Simulation summary

DFT-PBEsol run on Sr4MnPdO6 in C2/m (remark: doubtful: the cell and its end members may not have kept one structure) finished: mixing enthalpy with respect to Immm Sr₂MnO₃ and Immm Sr₂PdO₃ = -18.13 meV atom⁻¹